Relaxed structures from a DFT study of Be on Ga's site next to a vacancy of N in GaN (P63mc)

They can include metastable forms, forms that only their symmetry keeps from distorting, and reference structures, such as a clean host or a free molecule. Many lattices were held, and may come from another functional. Learned potentials proposed many of the starting structures, and made any amorphous part.

A supercell with the defect (1 Be, 35 Ga and 35 N atoms), relaxed in r2SCAN:
71
Lattice="-7.9599 2.7574 5.1846 7.9599 -2.7574 5.1846 4.7759 8.2721 5.1846" pbc="T T T"
N 0.019 1.798 1.952
Ga 1.59 0.825 2.602
Ga -1.594 0.918 2.595
N 6.361 -1.837 4.54
N 4.775 0.92 4.546
N -3.185 3.68 4.542
N 0.007 3.674 4.544
N 3.207 3.696 4.548
N -1.629 0.927 4.552
N 1.586 0.915 4.558
Ga 4.776 -0.92 5.183
Ga -3.259 1.841 5.174
Ga -0.021 1.836 5.185
Ga 6.379 1.827 5.181
Ga 3.188 1.851 5.184
Ga -1.593 4.589 5.181
Ga 1.602 4.6 5.183
Ga 4.813 4.647 5.172
Ga 3.252 7.352 5.174
N 4.774 -0.922 7.14
N -3.239 1.839 7.135
N -0.016 1.834 7.14
N 6.376 1.831 7.137
N 3.181 1.85 7.141
N -4.8 4.559 7.136
N -1.592 4.59 7.138
N 1.597 4.6 7.14
N 4.798 4.634 7.137
N 7.944 4.636 7.137
N 0.017 7.356 7.14
N 3.237 7.35 7.138
Ga -1.622 0.92 7.774
Ga 1.585 0.921 7.786
Ga 4.776 0.922 7.776
Ga 7.973 0.9 7.773
Ga -3.188 3.677 7.776
Ga 0.004 3.673 7.782
Ga 3.196 3.696 7.781
Ga 6.375 3.675 7.774
Ga 9.544 3.693 7.779
Ga -4.786 6.42 7.777
Ga -1.582 6.43 7.777
Ga 1.616 6.438 7.779
Ga 4.864 6.48 7.786
Ga 7.869 6.483 7.783
Ga -0.004 9.194 7.788
N 1.589 0.78 9.747
N 0.012 3.645 9.737
N 3.176 3.655 9.737
N 6.378 3.675 9.73
N 9.582 3.686 9.735
N -1.584 6.425 9.729
N 4.776 6.433 9.741
N 7.949 6.44 9.737
N 1.574 6.453 9.734
N -3.065 9.256 9.747
N -0.123 9.26 9.748
Be -1.596 10.107 9.911
Ga 0.03 1.778 10.358
Ga 3.147 1.784 10.357
Ga 1.586 4.6 10.368
Ga 4.773 4.58 10.37
Ga 7.976 4.596 10.368
Ga -0.031 7.408 10.359
Ga 3.174 7.357 10.369
Ga 6.363 7.351 10.394
N 1.59 4.604 12.324
N 4.774 4.584 12.327
N 3.182 7.352 12.323
N 6.364 7.352 12.325
Ga 4.773 6.43 12.971

A supercell with the defect (1 Be, 35 Ga and 35 N atoms), relaxed in HSE06:
71
Lattice="-7.9599 2.7574 5.1846 7.9599 -2.7574 5.1846 4.7759 8.2721 5.1846" pbc="T T T"
N 0.017 1.8 1.953
Ga 1.59 0.842 2.606
Ga -1.594 0.917 2.595
N 6.361 -1.837 4.541
N 4.775 0.92 4.547
N -3.185 3.68 4.543
N 0.006 3.675 4.544
N 3.206 3.696 4.549
N -1.627 0.927 4.553
N 1.586 0.917 4.559
Ga 4.777 -0.92 5.184
Ga -3.258 1.842 5.173
Ga -0.021 1.837 5.185
Ga 6.378 1.828 5.182
Ga 3.189 1.852 5.185
Ga -1.593 4.589 5.181
Ga 1.602 4.6 5.182
Ga 4.814 4.647 5.171
Ga 3.252 7.354 5.173
N 4.775 -0.922 7.141
N -3.236 1.839 7.135
N -0.015 1.835 7.14
N 3.182 1.849 7.141
N 6.375 1.832 7.139
N -4.798 4.561 7.137
N -1.592 4.59 7.139
N 1.596 4.599 7.14
N 4.797 4.632 7.137
N 7.944 4.632 7.138
N 0.015 7.355 7.141
N 3.233 7.351 7.138
Ga -1.619 0.92 7.773
Ga 1.586 0.919 7.782
Ga 4.776 0.921 7.776
Ga 7.971 0.902 7.773
Ga -3.189 3.676 7.775
Ga 0.004 3.673 7.782
Ga 3.194 3.693 7.78
Ga 6.374 3.676 7.774
Ga 9.546 3.691 7.779
Ga -4.784 6.421 7.776
Ga -1.584 6.43 7.777
Ga 1.613 6.438 7.778
Ga 4.849 6.472 7.789
Ga 7.883 6.474 7.787
Ga -0.004 9.194 7.785
N 1.59 0.785 9.743
N 0.011 3.646 9.738
N 3.176 3.656 9.736
N 6.378 3.675 9.732
N 9.582 3.686 9.736
N -1.585 6.425 9.73
N 4.774 6.433 9.743
N 7.951 6.439 9.74
N 1.575 6.452 9.735
N -3.069 9.254 9.743
N -0.119 9.257 9.744
Be -1.595 10.107 9.91
Ga 0.029 1.778 10.356
Ga 3.148 1.783 10.356
Ga 1.586 4.599 10.367
Ga 4.773 4.579 10.37
Ga 7.975 4.594 10.369
Ga -0.032 7.407 10.357
Ga 3.172 7.357 10.369
Ga 6.364 7.352 10.388
N 1.59 4.602 12.325
N 4.774 4.585 12.327
N 3.182 7.352 12.324
N 6.365 7.353 12.321
Ga 4.775 6.432 12.967

A supercell with the defect (1 Be, 35 Ga and 35 N atoms), relaxed in PBEsol:
71
Lattice="-7.9599 2.7574 5.1846 7.9599 -2.7574 5.1846 4.7759 8.2721 5.1846" pbc="T T T"
N 0.017 1.801 1.951
Ga 1.59 0.833 2.602
Ga -1.594 0.918 2.595
N 6.36 -1.837 4.539
N 4.775 0.92 4.546
N -3.185 3.68 4.541
N 0.006 3.674 4.544
N 3.206 3.695 4.548
N -1.627 0.927 4.551
N 1.586 0.915 4.557
Ga 4.775 -0.92 5.183
Ga -3.257 1.841 5.173
Ga -0.021 1.835 5.184
Ga 6.378 1.828 5.182
Ga 3.188 1.851 5.184
Ga -1.593 4.589 5.181
Ga 1.601 4.599 5.182
Ga 4.812 4.646 5.172
Ga 3.25 7.353 5.174
N 4.773 -0.923 7.139
N -3.237 1.839 7.134
N -0.015 1.834 7.139
N 3.181 1.85 7.141
N 6.375 1.832 7.137
N -4.797 4.561 7.135
N -1.592 4.59 7.138
N 1.596 4.599 7.139
N 4.796 4.633 7.135
N 7.945 4.633 7.136
N 0.016 7.356 7.141
N 3.234 7.351 7.136
Ga -1.621 0.92 7.774
Ga 1.585 0.92 7.787
Ga 4.776 0.921 7.776
Ga 7.972 0.901 7.774
Ga -3.187 3.676 7.776
Ga 0.004 3.673 7.782
Ga 3.195 3.695 7.781
Ga 6.374 3.676 7.774
Ga 9.546 3.692 7.78
Ga -4.785 6.42 7.777
Ga -1.583 6.431 7.778
Ga 1.615 6.438 7.779
Ga 4.858 6.477 7.785
Ga 7.875 6.479 7.784
Ga -0.004 9.194 7.79
N 1.589 0.785 9.748
N 0.011 3.646 9.737
N 3.177 3.656 9.736
N 6.378 3.675 9.73
N 9.581 3.686 9.735
N -1.584 6.425 9.728
N 4.776 6.433 9.74
N 7.949 6.44 9.737
N 1.576 6.452 9.734
N -3.069 9.255 9.748
N -0.119 9.257 9.75
Be -1.595 10.107 9.924
Ga 0.028 1.78 10.357
Ga 3.148 1.785 10.356
Ga 1.587 4.599 10.368
Ga 4.774 4.581 10.37
Ga 7.975 4.595 10.369
Ga -0.03 7.406 10.358
Ga 3.174 7.357 10.368
Ga 6.363 7.351 10.392
N 1.59 4.602 12.324
N 4.774 4.586 12.327
N 3.183 7.351 12.323
N 6.364 7.353 12.325
Ga 4.774 6.432 12.972

A supercell with the defect (1 Be, 35 Ga and 35 N atoms), relaxed in RPBE:
71
Lattice="-7.9599 2.7574 5.1846 7.9599 -2.7574 5.1846 4.7759 8.2721 5.1846" pbc="T T T"
N 0.021 1.791 1.952
Ga 1.59 0.798 2.587
Ga -1.595 0.918 2.595
N 6.357 -1.836 4.539
N 1.585 0.911 4.548
N 4.774 0.921 4.547
N -3.185 3.681 4.54
N 0.009 3.672 4.544
N 3.208 3.697 4.549
N -1.633 0.928 4.553
Ga 4.77 -0.921 5.18
Ga -3.261 1.843 5.174
Ga -0.02 1.832 5.182
Ga 6.38 1.825 5.181
Ga 3.184 1.85 5.182
Ga -1.592 4.588 5.18
Ga 1.602 4.601 5.182
Ga 4.816 4.647 5.172
Ga 3.254 7.354 5.175
N 4.77 -0.924 7.14
N -3.248 1.84 7.134
N -0.017 1.832 7.14
N 6.378 1.828 7.138
N 3.177 1.852 7.142
N -4.803 4.555 7.136
N -1.591 4.589 7.137
N 1.598 4.601 7.139
N 4.802 4.639 7.136
N 7.941 4.641 7.136
N 0.02 7.359 7.142
N 3.245 7.351 7.137
Ga -1.629 0.92 7.772
Ga 1.583 0.919 7.796
Ga 4.775 0.922 7.774
Ga 7.976 0.894 7.773
Ga -3.188 3.678 7.776
Ga 0.006 3.672 7.782
Ga 3.2 3.7 7.781
Ga 6.376 3.673 7.774
Ga 9.542 3.697 7.779
Ga -4.788 6.417 7.776
Ga -1.58 6.431 7.776
Ga 1.622 6.44 7.778
Ga 4.888 6.493 7.77
Ga 7.843 6.497 7.767
Ga -0.007 9.196 7.799
N 0.013 3.642 9.737
N 3.176 3.655 9.737
N 6.38 3.675 9.731
N 9.584 3.688 9.736
N -1.583 6.423 9.728
N 4.779 6.435 9.731
N 7.943 6.443 9.727
N 1.574 6.455 9.735
N 1.589 0.768 9.763
N -3.055 9.262 9.762
N -0.134 9.266 9.764
Be -1.596 10.107 9.935
Ga 0.028 1.775 10.358
Ga 3.146 1.783 10.357
Ga 1.587 4.601 10.368
Ga 4.775 4.583 10.367
Ga 7.976 4.6 10.366
Ga -0.031 7.408 10.359
Ga 3.178 7.356 10.366
Ga 6.362 7.352 10.397
N 1.589 4.606 12.325
N 4.773 4.586 12.328
N 3.184 7.35 12.323
N 6.363 7.353 12.328
Ga 4.775 6.431 12.981
